Calculated properties

V2IrC(11-20) surface in #194, 5.6 Å film by vdW-DF-C09 (remark: doubtful: it includes the strain energy of another functional's geometry) => surface energy 3.92 J/m²
MoPt6Pd in #123, Au dopant on a Pt site (AuPt) (next to 4 Pd and 8 Pt), 1 in 24 by r2SCAN+rVV10 => energy of substitution 0.35 eV
MnRhTe(110) surface in #216, 8.6 Å film by DFT-PBEsol => calculated energy gap 0.00 eV
BaTiAsPO8 in #143 by DFT (r2SCAN) => directional harmonic mean hole mass ⟨1/m_h*⟩⁻¹ 3.016 m0, 50th-percentile optical transition energy 9.017 eV, alloy formation enthalpy from the P-3 parent compounds BaTiAs2O8 and BaTiP2O8 4.455 meV atom⁻¹
rock-salt CdSe, Br dopant on a Se site (BrSe), 1 in 16 by WC => calculated HOMO-LUMO energy gap ΔE_HL 0.000 eV
La2Sc in #155, K dopant on a La site (KLa) (next to 6 La and 6 Sc), 1 in 16 by DFT (r2SCAN) => energy of substitution 1.69 eV
CuAlSe2 in #84 by r2SCAN+D3(BJ) => calculated E_g^dir 3.072 eV [experimental value: CuAlSe2 (chalcopyrite, I-42d): band gap = 2.71 eV]
ordered WGe0.5Si1.5 in #71 by DFT (r2SCAN) => volume 13.8 A^3/atom
SrAuSbTe3 in P21/m, (010) surface, 4.4 Å film by mTASK => conduction band minimum below the vacuum level 3.60 eV
KMoPO5Cl(100) surface in #129, 6.4 Å film by hybrid DFT (HSE06) => valence band maximum below the vacuum level 6.21 eV
LiCrCoIO6 in R3 by hybrid DFT (HSE06) (remark: doubtful: it includes the strain energy of another functional's geometry) => alloy formation enthalpy from the R3 parent compounds LiCo2IO6 and LiCr2IO6 12.89 meV atom⁻¹
PtCoNi2B4 in #6 by MACE-MPA-0 (machine-learned potential) => volume 8.7 A^3/atom
HfRhNiSn in #216 by rMS-RPBEl => electronic DOS in a window of about ±0.4 eV centered on the Fermi energy 0.659 states/eV per atom
ordered Al1.5Ga0.5Se3 in #8 by PBEsol+D3(BJ) => directional harmonic mean hole mass ⟨1/m_h*⟩⁻¹ 0.533 m0
Ba2TiSe4 in #139 by DFT-PBEsol => ΔH_f -1.67 eV per atom
MgGeP2 in #122, Zr dopant on a Mg site (ZrMg), 1 in 10 by evGW@r2SCAN => calculated maximum gap around the Fermi energy 1.276 eV, calculated HOMO-LUMO energy gap ΔE_HL 0.241 eV [experimental value: undoped MgGeP2 (sphalerite, F-43m): band gap = 2.0 eV]
MgPtAl5 in #123, neutral Al on the Mg site (AlMg), 28-atom cell by OFR2 => electronic DOS in a window of about ±0.4 eV centered on the Fermi energy 0.341 states/eV per atom
ZrTi2Te6 in #162 by hybrid DFT (HSE06) => electronic DOS in a window of about ±0.4 eV centered on the Fermi energy 0.250 states/eV per atom
LiSrAs in #62 by BEEF-vdW (remark: doubtful: it includes the strain energy of another functional's geometry) => ΔH_f -1.03 eV per atom
TaNb2MoCo8 in Cm by hybrid DFT (HSE06) => electronic DOS in a window of about ±0.4 eV centered on the Fermi energy 0.519 states/eV per atom, spin polarization ratio near the Fermi energy 14.77 %
SrMg5In6, (010) film, about 7 Å thick ({110} on the underlying tetragonal axes) by DFT (r2SCAN) => work function 3.85 eV
Rb2ZnAsH in #11 by DFT (r2SCAN) => cell length a 7.203 angstrom, lattice parameter b 4.204 angstrom, c lattice constant 10.02 angstrom
Y3NiSn5 in #157, neutral Sn vacancy (VSn) (10-fold site), 27-atom cell by DFT (r2SCAN) (remark: doubtful: the cells may differ in a second way, such as a distortion that only some of them made, so their differences needn't come from the stated change) => maximum host-atom displacement 0.416 angstrom
MnCo2Al in #123, neutral Co vacancy (VCo), 32-atom cell by DFT (r2SCAN) => avg. 1NN radial relaxation around the defect (+ outward, − inward) 0.000 angstrom, maximum host-atom displacement 0.037 angstrom